First-principles data

At the TPSS level, Mo3P in #121 (-3.6% biaxial strain in the (001) plane) shows a DOS within ~0.4 eV of EF of 0.677 states/eV per atom.
According to DFT-PBEsol, BiInGa2O6 in #164 has a minimum optical phonon frequency ω_min at the Γ point (imaginary modes negative) of 58.79 1/cm.
According to DFT-PBEsol, Ba3ZrHf2O9 in #123 (+0.5% biaxial strain in the (001) plane) has a minimum optical phonon frequency ω_min at the Γ point (imaginary modes negative) of 64.74 1/cm, an average high-frequency dielectric constant of 4.793, a n_avg (long-wavelength limit, mean over directions) of 2.189 and an optical anisotropy Δn (ne − no) of 0.001.
At the GFN1-xTB (tight binding) level, IrNi3Si4 in #9 (+1.6% uniaxial strain along [001]) shows an elastic strain energy of 1.461 meV atom⁻¹ and a stress along the uniaxial loading direction (positive for tension) of 1.780 GPa.